With r2SCAN+U, we obtain for orthorhombic VW4O12 [Fmmm, no. 69] an average Bader charge of V of 1.92 e, an average Bader charge of W of 3.02 e and an average Bader charge of O of -1.17 e.
Calculations on triclinic C11H12Cl2 [P-1, no. 2] with r2SCAN+rVV10 yield an average Bader charge of C of 0.00 e, an average Bader charge of H of 0.04 e and an average Bader charge of Cl of -0.23 e.
Calculations on Pt2CuAg [R-3m] with r²SCAN yield an average Bader charge of Pt of -0.29 e, an average Bader charge of Cu of 0.37 e and an average Bader charge of Ag of 0.20 e.
Calculations on tetragonal Ta4NbRh5 [P4/mmm, no. 123] with r²SCAN yield an average Bader charge of Ta of 1.09 e, an average Bader charge of Nb of 1.02 e and an average Bader charge of Rh of -1.07 e.
With r²SCAN, we obtain for tetragonal Rh3Sn [I4/mmm, no. 139] an average Bader charge of Rh of -0.28 e and an average Bader charge of Sn of 0.84 e.
With r²SCAN, we obtain for TiFeZn4 [F-43m] an average Bader charge of Ti of 1.22 e, an average Bader charge of Fe of 0.00 e and an average Bader charge of Zn of -0.30 e.
Calculations on orthorhombic La3Ni3Al [Cmcm, no. 63] with r²SCAN yield an average Bader charge of La of 1.11 e, an average Bader charge of Ni of -1.32 e and an average Bader charge of Al of 0.63 e.
Calculations on monoclinic NaTlMgI4 [P21/m, no. 11] with r2SCAN+rVV10 yield an average Bader charge of Na of 0.88 e, an average Bader charge of Tl of 0.65 e, an average Bader charge of Mg of 1.64 e and an average Bader charge of I of -0.79 e.
Calculations on trigonal NpSnBr6 [P-31c, no. 163] with r2SCAN+U yield an average Bader charge of Np of 2.17 e, an average Bader charge of Sn of 1.26 e and an average Bader charge of Br of -0.57 e.
Calculations on orthorhombic ZrGaSn [Cmcm, no. 63] with r²SCAN yield an average Bader charge of Zr of 1.33 e, an average Bader charge of Ga of -0.87 e and an average Bader charge of Sn of -0.46 e.
With r²SCAN, we obtain for cubic silver hexafluoroaluminate [Fm-3m, no. 225] an average Bader charge of Ag of 0.82 e, an average Bader charge of Al of 2.63 e and an average Bader charge of F of -0.85 e.
Calculations on La2ScPd4Sn3 [P-4m2] with r²SCAN yield an average Bader charge of La of 1.55 e, an average Bader charge of Sc of 1.49 e, an average Bader charge of Pd of -1.10 e and an average Bader charge of Sn of -0.06 e.
With r²SCAN, we obtain for tetragonal La2TiPd3Sn4 [P-4m2, no. 115] an average Bader charge of La of 1.58 e, an average Bader charge of Ti of 1.18 e, an average Bader charge of Pd of -1.03 e and an average Bader charge of Sn of -0.31 e.
With r2SCAN+U, we obtain for trigonal CrTiAsO6 [P-31c, no. 163] an average Bader charge of Cr of 1.98 e, an average Bader charge of Ti of 2.39 e, an average Bader charge of As of 2.89 e and an average Bader charge of O of -1.21 e.
With r²SCAN, we obtain for CaNiZn [C2/m] an average Bader charge of Ca of 1.33 e, an average Bader charge of Ni of -0.81 e and an average Bader charge of Zn of -0.52 e.
With r²SCAN, we obtain for orthorhombic LiGaSiO4 [Pna21, no. 33] an average Bader charge of Li of 0.91 e, an average Bader charge of Ga of 1.99 e, an average Bader charge of Si of 3.32 e and an average Bader charge of O of -1.55 e.
With r²SCAN, we obtain for Ti3Ni2Ru [P4/mmm] an average Bader charge of Ti of 1.35 e, an average Bader charge of Ni of -1.26 e and an average Bader charge of Ru of -1.53 e.
With r2SCAN+rVV10, we obtain for KYGeS4 [P21] an average Bader charge of K of 0.85 e, an average Bader charge of Y of 2.05 e, an average Bader charge of Ge of 1.40 e and an average Bader charge of S of -1.08 e.
With r²SCAN, we obtain for Ca4PbS5 [C2/m] an average Bader charge of Ca of 1.52 e, an average Bader charge of Pb of 1.06 e and an average Bader charge of S of -1.43 e.
Calculations on 4H-lead diiodide with r2SCAN+rVV10 yield an average Bader charge of Pb of 1.00 e and an average Bader charge of I of -0.50 e.
With r²SCAN, we obtain for triclinic Mn2Cu [P-1, no. 2] an average Bader charge of Mn of 0.29 e and an average Bader charge of Cu of -0.58 e.
Calculations on Na3CuAs3 [C2/m] with r²SCAN yield an average Bader charge of Na of 0.82 e, an average Bader charge of Cu of 0.07 e and an average Bader charge of As of -0.85 e.
With r²SCAN, we obtain for tetragonal Fe2NiGa [I4/mmm, no. 139] an average Bader charge of Fe of 0.18 e, an average Bader charge of Ni of -0.43 e and an average Bader charge of Ga of 0.07 e.
Calculations on monoclinic Mn2ZnGa2 [C2/m, no. 12] with r²SCAN yield an average Bader charge of Mn of 0.22 e, an average Bader charge of Zn of 0.06 e and an average Bader charge of Ga of -0.25 e.